LuMgPO (space group R-3m, No. 166) / DFT (PBEsol) / θ_D^el 382.2 K
SnHf3CGe3 (space group P3m1, No. 156), lattice fixed to that of SnPb3CGe3 / HSE06 hybrid DFT / theoretical E_gap 0.00 eV
Hf3ZrC4 (space group Pm-3m, No. 221) / DFT-LDA / electronic density of states near the Fermi level (within about 0.4 eV) 0.149 states/eV per atom
Mg4Si3GeN8 (space group P1) / r2SCAN meta-GGA / average electronic part of the relative permittivity 4.207 / orientationally averaged refractive index in the long-wavelength limit 2.051